Calculated properties

atomic nickel adsorbed on suspended monolayer 2H-WS2 subjected to 4% equibiaxial tension / dielectric-dependent range-separated hybrid r2SCAN (remark: such values missed their lab check) / (+1/0) charge transition level above the VBM 0.27 eV / (+1/0) charge transition level below the CBM 1.64 eV / ε(+1/0) − E_vac -5.90 eV
O3 on fluorinated α-Al2O3(1-102) (8.2 terminal and 8.2 bridging F per nm²), molecular adsorbate, areal density 0.82 nm⁻² / RPBE-D3//r2SCAN+rVV10 (remark: not checked against measurements; the surface is metastable, as it has a lower form; a bond of the surface opens) / electronic adsorption energy ΔE_ads, exothermic negative -0.61 eV
indium(III) antimonide-I, Mn substituting for In / r2SCAN+rVV10 / Bader charge of the Mn atom in charge state -1 0.78 e
H loss from adsorbed Si3H8 to give SiH3SiH2SiH2* and H* on the Ni/Si termination of NiSi(111) after preadsorption of 1.7 CH2CHCH2/nm², slab cell with a surface area of 1.16 nm² / harmonic transition-state theory on optB88-vdW//rev-vdW-DF2 (remark: the same calculation in rev-vdW-DF2 missed its lab check on clean surfaces' barriers; the saddle has no imaginary mode on a rigid slab; the saddle is mainly another motion than the bond's breaking) / 200 °C forward rate constant, log10(k/s⁻¹) 10.6 / 300 °C forward rate constant, log10(k/s⁻¹) 10.9 / 400 °C forward rate constant, log10(k/s⁻¹) 11.1 / 300 °C reverse rate constant per site at unit coverages, log10(k/s⁻¹) 1.3